{"formula": "La2MgNbO6", "sg": "R-3", "xc": "DFT-HSE06", "computed smallest direct band-gap energy E_g,dir [eV]": 2.05}
{"formula": "GaSb4F13", "sg": "I-4", "xc": "DFT-HSE06", "computed smallest direct band-gap energy E_g,dir [eV]": 5.91, "computed band-gap energy (incl. SOC) [eV]": 5.73, "computed spin-orbit-corrected direct band-gap energy [eV]": 5.86}
{"formula": "Cs2As2OF10", "sg": "P21/m", "xc": "DFT-HSE06", "computed smallest direct band-gap energy E_g,dir [eV]": 6.79, "computed band-gap energy (incl. SOC) [eV]": 6.77}
{"formula": "YCuSnS3", "sg": "Cmcm", "xc": "DFT-HSE06", "computed smallest direct band-gap energy E_g,dir [eV]": 2.37, "computed band-gap energy (incl. SOC) [eV]": 2.01, "computed spin-orbit-corrected direct band-gap energy [eV]": 2.36}
{"formula": "K2HgSnS4", "sg": "C2", "xc": "r²SCAN+rVV10", "computed smallest direct band-gap energy E_g,dir [eV]": 2.44, "computed band-gap energy (incl. SOC) [eV]": 2.14}
{"formula": "KAgMnI4", "sg": "I-4", "xc": "r²SCAN+U+rVV10", "computed smallest direct band-gap energy E_g,dir [eV]": 3.04, "computed band-gap energy (incl. SOC) [eV]": 2.82}
{"formula": "Tl6CoCl8", "sg": "R-3m", "xc": "r²SCAN+U+rVV10", "computed smallest direct band-gap energy E_g,dir [eV]": 2.65, "computed band-gap energy (incl. SOC) [eV]": 2.45}
{"formula": "Tl2CdI2Cl2", "sg": "I4/mmm", "xc": "DFT-HSE06", "computed smallest direct band-gap energy E_g,dir [eV]": 3.41, "computed band-gap energy (incl. SOC) [eV]": 2.75, "computed spin-orbit-corrected direct band-gap energy [eV]": 3.03}
{"formula": "Sr2UNpS6", "sg": "P21/c", "xc": "DFT-HSE06", "computed smallest direct band-gap energy E_g,dir [eV]": 2.02}
{"formula": "C6H8Cl8N4Pt", "sg": "Pnnm", "xc": "DFT-HSE06", "computed smallest direct band-gap energy E_g,dir [eV]": 3.39, "computed band-gap energy (incl. SOC) [eV]": 3.39, "computed spin-orbit-corrected direct band-gap energy [eV]": 3.39}
{"formula": "EuSc(BO3)2", "sg": "R-3", "xc": "DFT-r2SCAN", "computed smallest direct band-gap energy E_g,dir [eV]": 0.44}
{"formula": "KCe2Br6", "sg": "C2/m", "xc": "r²SCAN+U", "computed smallest direct band-gap energy E_g,dir [eV]": 0.14}